Computed values

crystal & case & functional & remark & result \\
\hline
clean Rh(111) & reaction CCTBA → CO* + C11H10Co2O5* (dissociative adsorption), slab model with a 0.99 nm² lateral cell & r2SCAN+rVV10 & this method missed its lab check on barriers; r2SCAN+rVV10's magnetism here may be an artefact & barrier height referenced to the adsorbed state 0.09 eV; ΔE$_{TS}$ with reactants at infinite separation as reference -4.87 eV \\
SiO$_{2}$(101) (α-cristobalite, 4.9 single silanols/nm²) & reaction Ge-O-H* + SiCl4 → Ge-O-SiCl3* + HCl (next cycle's ligand exchange; following O-H* + GeCl4 → O-GeCl3* + HCl and then O-GeCl3* + H2O → O-GeCl2(OH)* + HCl and then O-GeCl2(OH)* + H2O → O-GeCl(OH)2* + HCl and then O-GeCl(OH)2* + H2O → O-Ge(OH)3* + HCl; the grafted Ge is bonded to one O of the surface), simulation box cross-sectional area: 1.63 nm2 & HSE06-D3(BJ)//r2SCAN+rVV10 & r2SCAN+rVV10 missed its lab check on barriers; a lower path may exist & E$_{act}$ (adsorbed reactants → TS) 0.84 eV; saddle-point energy relative to the reactant asymptote 0.33 eV; reverse activation energy relative to the adsorbed products 1.11 eV; largest energy rise from any state to any later state along the reaction coordinate, including product desorption 0.84 eV \\
H/Ge(111) at a coverage of one H on every top-layer Ge atom & etch step (*Ge)SiBr3 + HCl(g) → *GeH + SiBr3Cl(g) (HCl breaking the last Si-Ge back bond), simulation box with 1.25 nm² in-plane area & HSE06-D3(BJ)//r2SCAN+rVV10 with a ωB97M-V cluster correction & r2SCAN+rVV10 missed its lab check on barriers & E$_{act}$ (adsorbed reactants → TS) 2.40 eV; saddle-point energy relative to the separated-reactant asymptote 2.17 eV; reverse activation energy relative to the adsorbed products 2.67 eV; overall activation barrier including desorption (largest uphill energy difference from any state to a later one) 2.40 eV \\
iodine-passivated Si(100)-2×1 surface with one iodine atom on each dimer atom & etch step (*Si)2(*SiI)SiI + MeOH(g) → (*Si)2(*SiI)Si(OCH3) + HI(g) (MeOH replacing I), simulation box with 1.18 nm² in-plane area & r2SCAN+rVV10 & this method missed its lab check on barriers; includes the strain of a crowded layer & E$_{act}$ (adsorbed reactants → TS) 1.76 eV; saddle-point energy relative to the separated-reactant asymptote 1.51 eV; overall activation barrier including desorption (largest uphill energy difference from any state to a later one) 1.76 eV \\
clean (001) surface of InAs in the β2(2×4) structure & reaction GaCl3(g) → GaCl2* + Cl* (dissociative adsorption) at the two atoms of one dimer (bare As and bare As), top dimer, 2.96 nm² surface cell & rev-vdW-DF2//r2SCAN+rVV10 & r2SCAN+rVV10 missed its lab check on barriers; a lower path may exist & barrier height referenced to the adsorbed state 1.70 eV; ΔE$_{TS}$ with reactants at infinite separation as reference 0.21 eV; E$_{a}$,rev 0.00 eV \\
pristine MgO(100) surface & ligand transfer O* + SOF2 → O-SOF* + F*, which hands F to a top Mg atom (originally bonded to 5 O), periodic surface cell, 1.41 nm² in area & rev-vdW-DF2//r2SCAN+rVV10 & not checked against measurements; other bonds change too; the saddle may be that of another motion & E(TS) − E(adsorbed state) 1.40 eV; saddle-point energy relative to the separated reactants -0.12 eV \\
hydroxyl-covered α-Al$_{2}$O$_{3}$(0001) surface bearing 15.3 bridging OH groups nm⁻² & reaction Cr(CO)6 → Cr(CO)5* + CO (neutral ligand's displacement), slab model with a 1.37 nm² lateral cell & RPBE//r2SCAN+rVV10 & not checked against measurements; the saddle may be that of another motion & barrier height referenced to the adsorbed state 1.85 eV; ΔE$_{TS}$ with reactants at infinite separation as reference 2.03 eV; barrier of the reverse reaction, largest rise from a local minimum to a saddle point 0.24 eV; overall barrier height, largest energy difference between any state and a later, higher one, counting desorption 2.01 eV \\
bare zinc-blende ZnS(110) & etch step HCl(g) → Cl (on 1 Zn) + H (on 1 S), with the surface's Zn-S parted (HCl splitting its H-Cl bond, starting over Zn and S), 1.22 nm² cell & r2SCAN+rVV10 & not checked against measurements; a lower path may exist & E$_{act}$ (adsorbed reactants → TS) 0.64 eV; saddle-point energy relative to the separated-reactant asymptote 0.04 eV; E$_{a}$,rev 0.27 eV \\